Calculated properties

With transition-state theory on rev-vdW-DF2//r2SCAN+rVV10, we obtain for the etch step (*Si)2GeCl2 + Cl2(g) → (*Si)GeCl3 + *SiCl (Cl2 breaking the Ge-Si back bond; once the site has reacted with 1 Cl2; Ge in place of the reacting Si atom) on (2×1) Si(100) with Cl on every dimer atom, one each (1.18 nm² cell) (remark: r2SCAN+rVV10 missed its lab check on barriers; a lower path may exist; includes the strain of a crowded layer) a log10 of the rate in s⁻¹ at which a free site reacts over the barrier with the gas at 1 Torr, 25 °C of -3.9, a log10 of the rate in s⁻¹ at which a free site reacts over the barrier with the gas at 1 Torr, 250 °C of -1.3, a log10 of the rate in s⁻¹ at which a free site reacts over the barrier with the gas at 1 Torr, 600 °C of 0.2, a log10(k/s⁻¹) from the adsorbed state at 25 °C of 3.2 and a log10(k/s⁻¹) from the adsorbed state at 250 °C of 6.7.